Computed values

DFT (PBE) gives zinc-blende SiGe(110) surface (hydrogen-terminated film, 9.9 Å thick) a slab thickness between the outermost non-H nuclei of 7.846 Å and a minimum interatomic distance excluding H atoms of 2.403 Å.
DFT (PBEsol) predicts that diamond-cubic Ge(001) surface (space group Fd$\bar{3}$m) (hydrogen-terminated film, 5.7 Å thick) has a slab thickness between the outermost non-H nuclei of 4.171 Å and a minimum interatomic distance excluding H atoms of 2.439 Å.
DFT (PBE) gives the (001) face of open-framework Si (Si24) (hydrogen-terminated film, 19.1 Å thick) a slab thickness between the outermost non-H nuclei of 16.71 Å and a minimum interatomic distance excluding H atoms of 2.349 Å.
DFT (PBEsol) predicts that SnGe$_4$Si(100) surface (space group Imm2) (hydrogen-terminated film, 6.1 Å thick) has a slab thickness between the outermost non-H nuclei of 4.151 Å and a minimum interatomic distance excluding H atoms of 2.390 Å.